Crystal & Symmetry & System & Theory & Remark & Result \\
\hline
Sr$_{3}$N$_{2}$ & P$\bar{3}$m1, no. 164 & - & DFT (PBEsol) & - & lowest ω$_{opt}$(Γ) (< 0 if imaginary) 61.00 cm⁻¹ \\
CoAsO4 & C2/m & at 6 GPa & r2SCAN meta-GGA & - & theoretical bandgap energy 1.86 eV \\
RbMg$_{4}$Sb$_{3}$ & P4/mmm, no. 123 & 4 GPa & HSE06 hybrid DFT & - & volume 27.6 Å3/atom \\
ScSbSe & P4/nmm, no. 129 & - & DFT (PBEsol) & - & electronic density of states near the Fermi level (within about 0.4 eV) 0.425 states/eV per atom \\
Na$_{2}$InSbI$_{3}$Br$_{3}$ & P1, no. 1 & - & DFT (PBEsol) & doubtful & direction-averaged optical dielectric constant 5.923; n$_{∞}$ (orientational average) 2.434 \\
Rh$_{2}$ZnIn & P4/mmm, no. 123 & +1% equibiaxial strain in (110) & HISS & - & theoretical bandgap energy 0.00 eV \\
Au3Cu2In & P-6m2 & - & r2SCAN+SOC & - & volume 16.4 Å3/atom \\
ordered GaP$_{0.8}$Sb$_{0.2}$ & Cm, no. 8 & - & DFT (PBEsol) & - & volume 21.6 Å3/atom \\
Zr2Te4SeS & Pm & - & r2SCAN+D3(BJ)-ATM & - & electronic density of states near the Fermi level (within about 0.4 eV) 0.166 states/eV per atom; E$_{mix}$ (ref. ZrTe$_{2}$S and ZrTe$_{2}$Se, both P21/m) 0.641 meV atom⁻¹ \\
SrLaAg$_{2}$Si$_{2}$ & P$\bar{3}$m1, no. 164 & - & DFT (PBEsol) & - & electronic density of states near the Fermi level (within about 0.2 eV) 0.556 states/eV per atom; G$_{VRH}$ 32.00 GPa; VRH Young's modulus 82.84 GPa; C11 129.5 GPa; C12 61.21 GPa; C13 46.90 GPa \\
HfRuIrAl & F$\bar{4}$3m, no. 216 & - & MACE-MPA-0 (machine-learned potential) & - & E$_{form}$ -0.92 eV/atom \\
ordered Mo$_{2.5}$W$_{0.5}$Pt & C2/m, no. 12 & - & DFT (PBEsol) & - & theoretical bandgap energy 0.00 eV \\